Simulation summary

isolated slab with 8 metal-atom layers built from bulk ferroelectric Pca21 Hf0.5Zr0.5O2 in the (101) orientation, polar axis: c, ordering: alternate Hf and Zr planes, cell area: 37 Å², adsorbed per face: 3 H2O/cell, positive-to-negative face transfer: 1 H⁺/cell / r2SCAN+rVV10 (remark: not checked against measurements) / ⟨M–O⟩ bond length of 2-coordinated O at the positive polar (P⁺) termination 2.01 angstrom / average Bader charge of O_2c on the P+ surface -1.28 e / ⟨M–O⟩ bond length of 3-coordinated O at the positive polar (P⁺) termination 2.11 angstrom / average Bader charge of O_3c on the P+ surface -1.32 e / average cation–OH bond length for 1-fold coordinated OH on the positive polar surface 2.11 angstrom / average Bader charge of OH coordinated to 1 cation on the positively polarized surface -0.70 e
a free-standing (111) film of 5 cation layers cut from polar orthorhombic (Pca21) HfO2, polar axis c, at +3% biaxial strain, bare / r2SCAN+rVV10 (remark: not checked against measurements) / ⟨M–O⟩ bond length of 2-coordinated O at the positive polar (P⁺) termination 2.01 angstrom / average Bader charge of O_2c on the P+ surface -1.28 e / ⟨M–O⟩ bond length of 3-coordinated O at the positive polar (P⁺) termination 2.15 angstrom / average Bader charge of O_3c on the P+ surface -1.33 e / ⟨M–O⟩ bond length of 4-coordinated O at the positive polar (P⁺) termination 2.20 angstrom / average Bader charge of O_4c on the P+ surface -1.35 e
m-ZrO2 (-101) slab in vacuum (P21/c, 8 cation layers), 1 × (2 N replacing 3 O) per surface in a 35 Å² cell / r2SCAN+rVV10 (remark: not checked against measurements) / mean cation–O bond length for 2-coordinate O at the surface 1.99 angstrom / ⟨q_Bader⟩ of surface O_2c -1.30 e / mean cation–O bond length for 3-coordinate O at the surface 2.10 angstrom / ⟨q_Bader⟩ of surface O_3c -1.31 e